rev-vdW-DF2 run on Ru in place of one Si atom in the top plane of the Si/Ti-terminated Ti5Si3(0001) surface finished: vertical offset of Ru above the highest atoms of the clean substrate = -0.10 Å, Ru displacement from the ideal lattice site = 0.15 Å, r(Ru–nearest Ti) = 2.40 Å, AIM atomic charge q_Ru = -1.40 e, Δr_max (host atoms) = 0.32 Å